{"compound": "rhombohedral ordered Ga0.2Al0.8N", "space_group": "#160", "system": "temperature: 300, grain: 20", "method": "Boltzmann equation in PET-MAD, on a structure that the potential relaxed and DFT didn't", "wave-like tunneling fraction of κL at room temperature from the Boltzmann transport equation with a machine learning potential [%]": 0.57, "fraction of the scattering of heat-carrying phonons arising from four-phonon (4ph) processes at room temperature in a Boltzmann transport calculation with a machine learning interatomic potential (MLIP) [%]": 2.0, "mean free path above which phonons carry half of the heat at room temperature (Boltzmann transport, machine-learned potential) [nm]": 144.1, "κL along a at room temperature (MLIP, BTE) [W/m-K]": 169.98, "κL along b at room temperature (BTE, MLIP) [W/m-K]": 169.98, "c-axis lattice thermal conductivity at room temperature from the Boltzmann transport equation with a machine-learned potential [W/m-K]": 68.59}
{"compound": "YScTe2Se2", "space_group": "C2/c", "system": "temperature: 300", "method": "Boltzmann equation in PET-MAD, on a structure that the potential relaxed and DFT didn't", "wave-like tunneling fraction of κL at room temperature from the Boltzmann transport equation with a machine learning potential [%]": 18.69, "fraction of the scattering of heat-carrying phonons arising from four-phonon (4ph) processes at room temperature in a Boltzmann transport calculation with a machine learning interatomic potential (MLIP) [%]": 10.1, "mean free path above which phonons carry half of the heat at room temperature (Boltzmann transport, machine-learned potential) [nm]": 8.9, "κL along a at room temperature (MLIP, BTE) [W/m-K]": 0.97, "κL along b at room temperature (BTE, MLIP) [W/m-K]": 0.59, "c-axis lattice thermal conductivity at room temperature from the Boltzmann transport equation with a machine-learned potential [W/m-K]": 0.90}
{"compound": "monoclinic Bi4ZrBa4", "space_group": "#14", "system": "temperature: 300", "method": "Boltzmann equation in PET-MAD, on a structure that the potential relaxed and DFT didn't", "wave-like tunneling fraction of κL at room temperature from the Boltzmann transport equation with a machine learning potential [%]": 34.49, "fraction of the scattering of heat-carrying phonons arising from four-phonon (4ph) processes at room temperature in a Boltzmann transport calculation with a machine learning interatomic potential (MLIP) [%]": 11.6, "mean free path above which phonons carry half of the heat at room temperature (Boltzmann transport, machine-learned potential) [nm]": 10.6, "κL along a at room temperature (MLIP, BTE) [W/m-K]": 0.35, "κL along b at room temperature (BTE, MLIP) [W/m-K]": 0.32, "c-axis lattice thermal conductivity at room temperature from the Boltzmann transport equation with a machine-learned potential [W/m-K]": 0.28}
{"compound": "AlF3", "space_group": "Im-3", "system": "temperature: 300", "method": "Boltzmann equation in PET-MAD, on a structure that the potential relaxed and DFT didn't", "wave-like tunneling fraction of κL at room temperature from the Boltzmann transport equation with a machine learning potential [%]": 8.61, "fraction of the scattering of heat-carrying phonons arising from four-phonon (4ph) processes at room temperature in a Boltzmann transport calculation with a machine learning interatomic potential (MLIP) [%]": 7.3, "mean free path above which phonons carry half of the heat at room temperature (Boltzmann transport, machine-learned potential) [nm]": 8.1, "κL along a at room temperature (MLIP, BTE) [W/m-K]": 13.83, "κL along b at room temperature (BTE, MLIP) [W/m-K]": 13.83, "c-axis lattice thermal conductivity at room temperature from the Boltzmann transport equation with a machine-learned potential [W/m-K]": 13.83, "measured": "AlF3 (phase not stated): thermal conductivity 0.31 W/(m K) (cross-plane, 0.194-0.544 um film on sapphire)"}
{"compound": "GaSbO4", "space_group": "P21/c", "system": "temperature: 300", "method": "Boltzmann equation in PET-MAD, on a structure that the potential relaxed and DFT didn't", "wave-like tunneling fraction of κL at room temperature from the Boltzmann transport equation with a machine learning potential [%]": 1.90, "fraction of the scattering of heat-carrying phonons arising from four-phonon (4ph) processes at room temperature in a Boltzmann transport calculation with a machine learning interatomic potential (MLIP) [%]": 4.7, "mean free path above which phonons carry half of the heat at room temperature (Boltzmann transport, machine-learned potential) [nm]": 41.3, "κL along a at room temperature (MLIP, BTE) [W/m-K]": 24.06, "κL along b at room temperature (BTE, MLIP) [W/m-K]": 15.63, "c-axis lattice thermal conductivity at room temperature from the Boltzmann transport equation with a machine-learned potential [W/m-K]": 20.50}
{"compound": "AgCaWReO8", "space_group": "P2/c", "system": "temperature: 300", "method": "Boltzmann equation in PET-MAD, on a structure that the potential relaxed and DFT didn't", "wave-like tunneling fraction of κL at room temperature from the Boltzmann transport equation with a machine learning potential [%]": 37.57, "fraction of the scattering of heat-carrying phonons arising from four-phonon (4ph) processes at room temperature in a Boltzmann transport calculation with a machine learning interatomic potential (MLIP) [%]": 10.6, "mean free path above which phonons carry half of the heat at room temperature (Boltzmann transport, machine-learned potential) [nm]": 2.9, "κL along a at room temperature (MLIP, BTE) [W/m-K]": 0.96, "κL along b at room temperature (BTE, MLIP) [W/m-K]": 0.75, "c-axis lattice thermal conductivity at room temperature from the Boltzmann transport equation with a machine-learned potential [W/m-K]": 1.19}
{"compound": "β-AlGaO3", "system": "temperature: 300", "method": "Boltzmann equation in PET-MAD, on a structure that the potential relaxed and DFT didn't", "wave-like tunneling fraction of κL at room temperature from the Boltzmann transport equation with a machine learning potential [%]": 1.27, "fraction of the scattering of heat-carrying phonons arising from four-phonon (4ph) processes at room temperature in a Boltzmann transport calculation with a machine learning interatomic potential (MLIP) [%]": 3.8, "mean free path above which phonons carry half of the heat at room temperature (Boltzmann transport, machine-learned potential) [nm]": 56.9, "κL along a at room temperature (MLIP, BTE) [W/m-K]": 18.23, "κL along b at room temperature (BTE, MLIP) [W/m-K]": 32.92, "c-axis lattice thermal conductivity at room temperature from the Boltzmann transport equation with a machine-learned potential [W/m-K]": 22.27}
{"compound": "CuCd2GaTe4", "space_group": "I-42m", "system": "temperature: 300", "method": "Boltzmann equation in PET-MAD, on a structure that the potential relaxed and DFT didn't", "wave-like tunneling fraction of κL at room temperature from the Boltzmann transport equation with a machine learning potential [%]": 1.85, "fraction of the scattering of heat-carrying phonons arising from four-phonon (4ph) processes at room temperature in a Boltzmann transport calculation with a machine learning interatomic potential (MLIP) [%]": 18.4, "mean free path above which phonons carry half of the heat at room temperature (Boltzmann transport, machine-learned potential) [nm]": 112.7, "κL along a at room temperature (MLIP, BTE) [W/m-K]": 5.03, "κL along b at room temperature (BTE, MLIP) [W/m-K]": 5.03, "c-axis lattice thermal conductivity at room temperature from the Boltzmann transport equation with a machine-learned potential [W/m-K]": 4.55}
{"compound": "orthorhombic SnPtS", "space_group": "#29", "system": "temperature: 300", "method": "Boltzmann equation in PET-MAD, on a structure that the potential relaxed and DFT didn't", "wave-like tunneling fraction of κL at room temperature from the Boltzmann transport equation with a machine learning potential [%]": 0.00, "fraction of the scattering of heat-carrying phonons arising from four-phonon (4ph) processes at room temperature in a Boltzmann transport calculation with a machine learning interatomic potential (MLIP) [%]": 5.0, "mean free path above which phonons carry half of the heat at room temperature (Boltzmann transport, machine-learned potential) [nm]": 118.9, "κL along a at room temperature (MLIP, BTE) [W/m-K]": 17.16, "κL along b at room temperature (BTE, MLIP) [W/m-K]": 13.86, "c-axis lattice thermal conductivity at room temperature from the Boltzmann transport equation with a machine-learned potential [W/m-K]": 17.11}
{"compound": "triclinic Ta2GaFeCdCu3O12", "space_group": "#2", "system": "temperature: 300", "method": "Boltzmann equation in PET-OMat, on a structure that the potential relaxed and DFT didn't", "wave-like tunneling fraction of κL at room temperature from the Boltzmann transport equation with a machine learning potential [%]": 27.47, "fraction of the scattering of heat-carrying phonons arising from four-phonon (4ph) processes at room temperature in a Boltzmann transport calculation with a machine learning interatomic potential (MLIP) [%]": 15.7, "mean free path above which phonons carry half of the heat at room temperature (Boltzmann transport, machine-learned potential) [nm]": 3.6, "κL along a at room temperature (MLIP, BTE) [W/m-K]": 2.29, "κL along b at room temperature (BTE, MLIP) [W/m-K]": 2.35, "c-axis lattice thermal conductivity at room temperature from the Boltzmann transport equation with a machine-learned potential [W/m-K]": 2.33}
{"compound": "Cd6InSb4I3", "space_group": "R3", "system": "temperature: 300", "method": "Boltzmann equation in PET-OMAD, on a structure that the potential relaxed and DFT didn't", "wave-like tunneling fraction of κL at room temperature from the Boltzmann transport equation with a machine learning potential [%]": 16.54, "fraction of the scattering of heat-carrying phonons arising from four-phonon (4ph) processes at room temperature in a Boltzmann transport calculation with a machine learning interatomic potential (MLIP) [%]": 27.9, "mean free path above which phonons carry half of the heat at room temperature (Boltzmann transport, machine-learned potential) [nm]": 46.9, "κL along a at room temperature (MLIP, BTE) [W/m-K]": 0.77, "κL along b at room temperature (BTE, MLIP) [W/m-K]": 0.77, "c-axis lattice thermal conductivity at room temperature from the Boltzmann transport equation with a machine-learned potential [W/m-K]": 0.73}
{"compound": "orthorhombic ordered Mg0.75Cd0.25Po", "space_group": "#31", "system": "temperature: 300", "method": "Boltzmann equation in PET-MAD, on a structure that the potential relaxed and DFT didn't", "wave-like tunneling fraction of κL at room temperature from the Boltzmann transport equation with a machine learning potential [%]": 2.28, "fraction of the scattering of heat-carrying phonons arising from four-phonon (4ph) processes at room temperature in a Boltzmann transport calculation with a machine learning interatomic potential (MLIP) [%]": 16.3, "mean free path above which phonons carry half of the heat at room temperature (Boltzmann transport, machine-learned potential) [nm]": 135.8, "κL along a at room temperature (MLIP, BTE) [W/m-K]": 3.73, "κL along b at room temperature (BTE, MLIP) [W/m-K]": 3.66, "c-axis lattice thermal conductivity at room temperature from the Boltzmann transport equation with a machine-learned potential [W/m-K]": 4.32}
{"compound": "orthorhombic HgCuGe2O6", "space_group": "#61", "system": "temperature: 300", "method": "Boltzmann equation in PET-OMat, on a structure that the potential relaxed and DFT didn't", "wave-like tunneling fraction of κL at room temperature from the Boltzmann transport equation with a machine learning potential [%]": 45.55, "fraction of the scattering of heat-carrying phonons arising from four-phonon (4ph) processes at room temperature in a Boltzmann transport calculation with a machine learning interatomic potential (MLIP) [%]": 10.4, "mean free path above which phonons carry half of the heat at room temperature (Boltzmann transport, machine-learned potential) [nm]": 5.1, "κL along a at room temperature (MLIP, BTE) [W/m-K]": 0.89, "κL along b at room temperature (BTE, MLIP) [W/m-K]": 0.99, "c-axis lattice thermal conductivity at room temperature from the Boltzmann transport equation with a machine-learned potential [W/m-K]": 1.25}
{"compound": "cubic NiO2 (nickel(IV) oxide)", "space_group": "#227", "system": "temperature: 300", "method": "Boltzmann equation in PET-OMat, on a structure that the potential relaxed and DFT didn't", "wave-like tunneling fraction of κL at room temperature from the Boltzmann transport equation with a machine learning potential [%]": 0.78, "fraction of the scattering of heat-carrying phonons arising from four-phonon (4ph) processes at room temperature in a Boltzmann transport calculation with a machine learning interatomic potential (MLIP) [%]": 2.6, "mean free path above which phonons carry half of the heat at room temperature (Boltzmann transport, machine-learned potential) [nm]": 96.1, "κL along a at room temperature (MLIP, BTE) [W/m-K]": 38.84, "κL along b at room temperature (BTE, MLIP) [W/m-K]": 38.84, "c-axis lattice thermal conductivity at room temperature from the Boltzmann transport equation with a machine-learned potential [W/m-K]": 38.84}
{"compound": "cubic SnGa4Zn6K4Sb12", "space_group": "#217", "system": "temperature: 300", "method": "Boltzmann equation in PET-MAD, on a structure that the potential relaxed and DFT didn't", "wave-like tunneling fraction of κL at room temperature from the Boltzmann transport equation with a machine learning potential [%]": 11.42, "fraction of the scattering of heat-carrying phonons arising from four-phonon (4ph) processes at room temperature in a Boltzmann transport calculation with a machine learning interatomic potential (MLIP) [%]": 8.2, "mean free path above which phonons carry half of the heat at room temperature (Boltzmann transport, machine-learned potential) [nm]": 45.5, "κL along a at room temperature (MLIP, BTE) [W/m-K]": 1.46, "κL along b at room temperature (BTE, MLIP) [W/m-K]": 1.46, "c-axis lattice thermal conductivity at room temperature from the Boltzmann transport equation with a machine-learned potential [W/m-K]": 1.46}
{"compound": "monoclinic Ca3V2O8 (tricalcium divanadate)", "space_group": "#14", "system": "temperature: 300", "method": "Boltzmann equation in PET-MAD, on a structure that the potential relaxed and DFT didn't", "wave-like tunneling fraction of κL at room temperature from the Boltzmann transport equation with a machine learning potential [%]": 12.28, "fraction of the scattering of heat-carrying phonons arising from four-phonon (4ph) processes at room temperature in a Boltzmann transport calculation with a machine learning interatomic potential (MLIP) [%]": 7.6, "mean free path above which phonons carry half of the heat at room temperature (Boltzmann transport, machine-learned potential) [nm]": 21.0, "κL along a at room temperature (MLIP, BTE) [W/m-K]": 2.00, "κL along b at room temperature (BTE, MLIP) [W/m-K]": 3.52, "c-axis lattice thermal conductivity at room temperature from the Boltzmann transport equation with a machine-learned potential [W/m-K]": 3.45, "measured": "Ca3V2O8 (R3c): thermal conductivity 0.014 W/(cm K), or 1.4 W/(m K) (single crystal)"}
{"compound": "tetragonal PtZnTeO6", "space_group": "#102", "system": "temperature: 300", "method": "Boltzmann equation in PET-MAD, on a structure that the potential relaxed and DFT didn't", "wave-like tunneling fraction of κL at room temperature from the Boltzmann transport equation with a machine learning potential [%]": 4.69, "fraction of the scattering of heat-carrying phonons arising from four-phonon (4ph) processes at room temperature in a Boltzmann transport calculation with a machine learning interatomic potential (MLIP) [%]": 11.0, "mean free path above which phonons carry half of the heat at room temperature (Boltzmann transport, machine-learned potential) [nm]": 39.9, "κL along a at room temperature (MLIP, BTE) [W/m-K]": 10.86, "κL along b at room temperature (BTE, MLIP) [W/m-K]": 10.86, "c-axis lattice thermal conductivity at room temperature from the Boltzmann transport equation with a machine-learned potential [W/m-K]": 13.26}
{"compound": "triclinic Hf7CeO16", "space_group": "#1", "system": "temperature: 300", "method": "Boltzmann equation in PET-OMat, on a structure that the potential relaxed and DFT didn't", "wave-like tunneling fraction of κL at room temperature from the Boltzmann transport equation with a machine learning potential [%]": 15.82, "fraction of the scattering of heat-carrying phonons arising from four-phonon (4ph) processes at room temperature in a Boltzmann transport calculation with a machine learning interatomic potential (MLIP) [%]": 6.3, "mean free path above which phonons carry half of the heat at room temperature (Boltzmann transport, machine-learned potential) [nm]": 17.2, "κL along a at room temperature (MLIP, BTE) [W/m-K]": 3.37, "κL along b at room temperature (BTE, MLIP) [W/m-K]": 4.89, "c-axis lattice thermal conductivity at room temperature from the Boltzmann transport equation with a machine-learned potential [W/m-K]": 4.26}
{"compound": "tetragonal ZnMg2Sb6", "space_group": "#98", "system": "temperature: 300", "method": "Boltzmann equation in PET-MAD, on a structure that the potential relaxed and DFT didn't", "wave-like tunneling fraction of κL at room temperature from the Boltzmann transport equation with a machine learning potential [%]": 7.35, "fraction of the scattering of heat-carrying phonons arising from four-phonon (4ph) processes at room temperature in a Boltzmann transport calculation with a machine learning interatomic potential (MLIP) [%]": 10.4, "mean free path above which phonons carry half of the heat at room temperature (Boltzmann transport, machine-learned potential) [nm]": 49.5, "κL along a at room temperature (MLIP, BTE) [W/m-K]": 1.72, "κL along b at room temperature (BTE, MLIP) [W/m-K]": 1.72, "c-axis lattice thermal conductivity at room temperature from the Boltzmann transport equation with a machine-learned potential [W/m-K]": 2.21}
{"compound": "tetragonal CuCsO", "space_group": "#142", "system": "temperature: 300", "method": "Boltzmann equation in PET-MAD, on a structure that the potential relaxed and DFT didn't", "wave-like tunneling fraction of κL at room temperature from the Boltzmann transport equation with a machine learning potential [%]": 36.67, "fraction of the scattering of heat-carrying phonons arising from four-phonon (4ph) processes at room temperature in a Boltzmann transport calculation with a machine learning interatomic potential (MLIP) [%]": 20.5, "mean free path above which phonons carry half of the heat at room temperature (Boltzmann transport, machine-learned potential) [nm]": 6.9, "κL along a at room temperature (MLIP, BTE) [W/m-K]": 0.45, "κL along b at room temperature (BTE, MLIP) [W/m-K]": 0.45, "c-axis lattice thermal conductivity at room temperature from the Boltzmann transport equation with a machine-learned potential [W/m-K]": 0.66}
{"compound": "LiBaYMg2Ag2Sb4", "space_group": "P21/m", "system": "temperature: 300", "method": "Boltzmann equation in PET-MAD, on a structure that the potential relaxed and DFT didn't", "wave-like tunneling fraction of κL at room temperature from the Boltzmann transport equation with a machine learning potential [%]": 23.72, "fraction of the scattering of heat-carrying phonons arising from four-phonon (4ph) processes at room temperature in a Boltzmann transport calculation with a machine learning interatomic potential (MLIP) [%]": 15.6, "mean free path above which phonons carry half of the heat at room temperature (Boltzmann transport, machine-learned potential) [nm]": 20.4, "κL along a at room temperature (MLIP, BTE) [W/m-K]": 0.96, "κL along b at room temperature (BTE, MLIP) [W/m-K]": 1.03, "c-axis lattice thermal conductivity at room temperature from the Boltzmann transport equation with a machine-learned potential [W/m-K]": 0.60}
{"compound": "tetragonal Mg7Ge2Bi2", "space_group": "#131", "system": "temperature: 300", "method": "Boltzmann equation in PET-MAD, on a structure that the potential relaxed and DFT didn't", "wave-like tunneling fraction of κL at room temperature from the Boltzmann transport equation with a machine learning potential [%]": 14.23, "fraction of the scattering of heat-carrying phonons arising from four-phonon (4ph) processes at room temperature in a Boltzmann transport calculation with a machine learning interatomic potential (MLIP) [%]": 5.0, "mean free path above which phonons carry half of the heat at room temperature (Boltzmann transport, machine-learned potential) [nm]": 28.8, "κL along a at room temperature (MLIP, BTE) [W/m-K]": 1.82, "κL along b at room temperature (BTE, MLIP) [W/m-K]": 1.82, "c-axis lattice thermal conductivity at room temperature from the Boltzmann transport equation with a machine-learned potential [W/m-K]": 2.34}
{"compound": "triclinic Sn3Co2Te2Se", "space_group": "#2", "system": "temperature: 300", "method": "Boltzmann equation in PET-MAD, on a structure that the potential relaxed and DFT didn't", "wave-like tunneling fraction of κL at room temperature from the Boltzmann transport equation with a machine learning potential [%]": 3.60, "fraction of the scattering of heat-carrying phonons arising from four-phonon (4ph) processes at room temperature in a Boltzmann transport calculation with a machine learning interatomic potential (MLIP) [%]": 3.7, "mean free path above which phonons carry half of the heat at room temperature (Boltzmann transport, machine-learned potential) [nm]": 160.5, "κL along a at room temperature (MLIP, BTE) [W/m-K]": 4.96, "κL along b at room temperature (BTE, MLIP) [W/m-K]": 4.14, "c-axis lattice thermal conductivity at room temperature from the Boltzmann transport equation with a machine-learned potential [W/m-K]": 5.45}
{"compound": "orthorhombic Y4O5S2", "space_group": "#38", "system": "temperature: 300", "method": "Boltzmann equation in PET-MAD, on a structure that the potential relaxed and DFT didn't", "wave-like tunneling fraction of κL at room temperature from the Boltzmann transport equation with a machine learning potential [%]": 4.20, "fraction of the scattering of heat-carrying phonons arising from four-phonon (4ph) processes at room temperature in a Boltzmann transport calculation with a machine learning interatomic potential (MLIP) [%]": 5.1, "mean free path above which phonons carry half of the heat at room temperature (Boltzmann transport, machine-learned potential) [nm]": 27.5, "κL along a at room temperature (MLIP, BTE) [W/m-K]": 7.20, "κL along b at room temperature (BTE, MLIP) [W/m-K]": 8.73, "c-axis lattice thermal conductivity at room temperature from the Boltzmann transport equation with a machine-learned potential [W/m-K]": 3.68}
{"compound": "Mg2Cd2SeS3", "space_group": "R3m", "system": "temperature: 300", "method": "Boltzmann equation in PET-MAD, on a structure that the potential relaxed and DFT didn't", "wave-like tunneling fraction of κL at room temperature from the Boltzmann transport equation with a machine learning potential [%]": 1.93, "fraction of the scattering of heat-carrying phonons arising from four-phonon (4ph) processes at room temperature in a Boltzmann transport calculation with a machine learning interatomic potential (MLIP) [%]": 17.4, "mean free path above which phonons carry half of the heat at room temperature (Boltzmann transport, machine-learned potential) [nm]": 36.1, "κL along a at room temperature (MLIP, BTE) [W/m-K]": 8.63, "κL along b at room temperature (BTE, MLIP) [W/m-K]": 8.63, "c-axis lattice thermal conductivity at room temperature from the Boltzmann transport equation with a machine-learned potential [W/m-K]": 3.59}
{"compound": "orthorhombic IrPS", "space_group": "#31", "system": "temperature: 300", "method": "Boltzmann equation in PET-MAD, on a structure that the potential relaxed and DFT didn't", "wave-like tunneling fraction of κL at room temperature from the Boltzmann transport equation with a machine learning potential [%]": 0.07, "fraction of the scattering of heat-carrying phonons arising from four-phonon (4ph) processes at room temperature in a Boltzmann transport calculation with a machine learning interatomic potential (MLIP) [%]": 3.0, "mean free path above which phonons carry half of the heat at room temperature (Boltzmann transport, machine-learned potential) [nm]": 201.7, "κL along a at room temperature (MLIP, BTE) [W/m-K]": 62.72, "κL along b at room temperature (BTE, MLIP) [W/m-K]": 41.81, "c-axis lattice thermal conductivity at room temperature from the Boltzmann transport equation with a machine-learned potential [W/m-K]": 51.42}
{"compound": "tetragonal GaInCuAgTe4", "space_group": "#82", "system": "temperature: 300", "method": "Boltzmann equation in PET-MAD, on a structure that the potential relaxed and DFT didn't", "wave-like tunneling fraction of κL at room temperature from the Boltzmann transport equation with a machine learning potential [%]": 1.89, "fraction of the scattering of heat-carrying phonons arising from four-phonon (4ph) processes at room temperature in a Boltzmann transport calculation with a machine learning interatomic potential (MLIP) [%]": 17.2, "mean free path above which phonons carry half of the heat at room temperature (Boltzmann transport, machine-learned potential) [nm]": 102.3, "κL along a at room temperature (MLIP, BTE) [W/m-K]": 3.61, "κL along b at room temperature (BTE, MLIP) [W/m-K]": 3.61, "c-axis lattice thermal conductivity at room temperature from the Boltzmann transport equation with a machine-learned potential [W/m-K]": 3.35}
{"compound": "cubic Mg3As2 (trimagnesium diarsenide)", "space_group": "#206", "system": "temperature: 300", "method": "Boltzmann equation in PET-MAD, on a structure that the potential relaxed and DFT didn't", "wave-like tunneling fraction of κL at room temperature from the Boltzmann transport equation with a machine learning potential [%]": 8.97, "fraction of the scattering of heat-carrying phonons arising from four-phonon (4ph) processes at room temperature in a Boltzmann transport calculation with a machine learning interatomic potential (MLIP) [%]": 4.4, "mean free path above which phonons carry half of the heat at room temperature (Boltzmann transport, machine-learned potential) [nm]": 83.2, "κL along a at room temperature (MLIP, BTE) [W/m-K]": 4.81, "κL along b at room temperature (BTE, MLIP) [W/m-K]": 4.81, "c-axis lattice thermal conductivity at room temperature from the Boltzmann transport equation with a machine-learned potential [W/m-K]": 4.81}
{"compound": "Zn3P2O8", "space_group": "P21/c", "system": "temperature: 300", "method": "Boltzmann equation in PET-MAD, on a structure that the potential relaxed and DFT didn't", "wave-like tunneling fraction of κL at room temperature from the Boltzmann transport equation with a machine learning potential [%]": 44.00, "fraction of the scattering of heat-carrying phonons arising from four-phonon (4ph) processes at room temperature in a Boltzmann transport calculation with a machine learning interatomic potential (MLIP) [%]": 11.4, "mean free path above which phonons carry half of the heat at room temperature (Boltzmann transport, machine-learned potential) [nm]": 8.7, "κL along a at room temperature (MLIP, BTE) [W/m-K]": 1.23, "κL along b at room temperature (BTE, MLIP) [W/m-K]": 1.28, "c-axis lattice thermal conductivity at room temperature from the Boltzmann transport equation with a machine-learned potential [W/m-K]": 1.47}
{"compound": "trigonal CuBaAgSiTe4", "space_group": "#144", "system": "temperature: 300", "method": "Boltzmann equation in PET-MAD, on a structure that the potential relaxed and DFT didn't", "wave-like tunneling fraction of κL at room temperature from the Boltzmann transport equation with a machine learning potential [%]": 26.15, "fraction of the scattering of heat-carrying phonons arising from four-phonon (4ph) processes at room temperature in a Boltzmann transport calculation with a machine learning interatomic potential (MLIP) [%]": 11.7, "mean free path above which phonons carry half of the heat at room temperature (Boltzmann transport, machine-learned potential) [nm]": 34.6, "κL along a at room temperature (MLIP, BTE) [W/m-K]": 0.59, "κL along b at room temperature (BTE, MLIP) [W/m-K]": 0.59, "c-axis lattice thermal conductivity at room temperature from the Boltzmann transport equation with a machine-learned potential [W/m-K]": 0.58}
{"compound": "rutile hafnium dioxide", "system": "temperature: 300, grain: 20", "method": "Boltzmann equation in PET-MAD, on a structure that the potential relaxed and DFT didn't", "wave-like tunneling fraction of κL at room temperature from the Boltzmann transport equation with a machine learning potential [%]": 1.00, "fraction of the scattering of heat-carrying phonons arising from four-phonon (4ph) processes at room temperature in a Boltzmann transport calculation with a machine learning interatomic potential (MLIP) [%]": 4.0, "mean free path above which phonons carry half of the heat at room temperature (Boltzmann transport, machine-learned potential) [nm]": 41.4, "κL along a at room temperature (MLIP, BTE) [W/m-K]": 22.00, "κL along b at room temperature (BTE, MLIP) [W/m-K]": 22.00, "c-axis lattice thermal conductivity at room temperature from the Boltzmann transport equation with a machine-learned potential [W/m-K]": 31.28, "measured": "HfO2 (monoclinic, P21/c): thermal conductivity 1.14 W/(m K); HfO2 (phase not stated): thermal conductivity 1.7 W/(m K)"}
{"compound": "tetragonal ScAsO4 (scandium orthoarsenate)", "space_group": "#141", "system": "temperature: 300", "method": "Boltzmann equation in PET-MAD, on a structure that the potential relaxed and DFT didn't", "wave-like tunneling fraction of κL at room temperature from the Boltzmann transport equation with a machine learning potential [%]": 4.68, "fraction of the scattering of heat-carrying phonons arising from four-phonon (4ph) processes at room temperature in a Boltzmann transport calculation with a machine learning interatomic potential (MLIP) [%]": 8.0, "mean free path above which phonons carry half of the heat at room temperature (Boltzmann transport, machine-learned potential) [nm]": 23.9, "κL along a at room temperature (MLIP, BTE) [W/m-K]": 9.20, "κL along b at room temperature (BTE, MLIP) [W/m-K]": 9.20, "c-axis lattice thermal conductivity at room temperature from the Boltzmann transport equation with a machine-learned potential [W/m-K]": 13.19}